Within rev-vdW-DF2, atomic O adsorbate on Si-terminated tetragonal WSi₂(112) with a preadsorbed CO density of 9.6 per nm² (simulation cell of 1.24 nm² in the surface plane) (remark: the surface itself rearranges; the layer rearranges into a lower form than its reference; an adsorbed state may be short-lived; the layer has a lower arrangement that the search missed; the search may have missed a lower arrangement of the layer; may include a further rebuilding of the surface; the layer is metastable) is found to have a smallest bond length between O of the adsorbate and Si of the surface of 1.67 Å.

Within rev-vdW-DF2, SiO adsorbed on Si-terminated Mo3Si(110) precovered with 11.8 O per nm² (1.35 nm² cell) (remark: the surface itself rearranges; the layer rearranges into a higher form than its reference, and a lower one may exist; the layer has a lower arrangement that the search missed) is found to have a smallest bond length between O of the adsorbate and Si of the surface of 1.65 Å, a shortest Si(adsorbate)–Si(surface) bond length of 2.36 Å, a smallest bond length between Si of the adsorbate and Mo of the surface of 2.87 Å and a r(O–Si) within the adsorbate of 1.70 Å.